Computed values

| crystal | symmetry | case | method | remark | top zone-centre optical mode [cm⁻¹] |
|---|---|---|---|---|---|
| SnMnIn | P4/nmm, #129 | - | HSE06 | without LO-TO splitting | 174 |
| Cu3Au3Ti2ZrHf3 | Cmm2, #35 | -1.2% uniaxial strain along [001] | PBEsol | without LO-TO splitting | 255 |